Calculated properties

## monoclinic HfO2 (P21/c), S on O's site next to W on Hf's site, charge 0, spin 1, on the O site with 3 Hf at a mean 2.08 Å, about C1 symmetry, nucleus: W with 6 O at 2.07 to 2.18 Å and 1 S at 2.28 Å, part of the defect and with the most spin
DD-PBE0 on HSE06 geometries results
∫(ρ↑ − ρ↓) dV over the atom's Voronoi cell: 1.468 electrons